Pd on an AlN(0001̄) substrate by DFT (r2SCAN) → interfacial energy per unit area (γ_int) 1.67 J/m^2
tetragonal CdSnAs₂(101)/cubic BP(110) by r2SCAN+rVV10 → ideal work of separation 0.62 J/m^2, minimum atom–atom distance between film and substrate 2.07 Å, interfacial dipole energy -0.42 eV